* tetragonal Ba2HgSe2F2 (#115): r2SCAN meta-GGA formation energy -2.58 eV per atom
* tetragonal HfNi2As2 (#139): HSE06 hybrid DFT (remark: doubtful: it includes the strain energy of another functional's geometry) formation energy -0.52 eV per atom
* Fe3Si4 (C2/m), spins ferromagnetic: r2SCAN meta-GGA formation energy -0.07 eV per atom
* Sn2Hg2SeTe3 (R-3m): DFT (PBEsol) formation energy -0.19 eV per atom
* rhombohedral Ga3N2Sb (#146): PET-OMat-S (machine-learned potential) formation energy -0.01 eV per atom
* tetragonal GdAu2Si2 (#129): r2SCAN meta-GGA formation energy -0.55 eV per atom
* Ti6VCrMn8 (I4/mmm): r2SCAN meta-GGA formation energy -0.04 eV per atom
* rhombohedral LiYTi2O6 (#146): SevenNet-l3i5 (machine-learned potential) formation energy -3.03 eV per atom